{"compound": "TlCu3TiSe4", "space_group": "P-43m", "method": "r2SCAN+rVV10", "mass per unit volume [g/cm³]": 5.77, "cohesive energy E_c [eV per atom]": 3.89}
{"compound": "LiBF4", "space_group": "I41/amd", "method": "PBEsol", "mass per unit volume [g/cm³]": 2.62, "observed": "LiBF4 (orthorhombic): density 1.967 g/cm³"}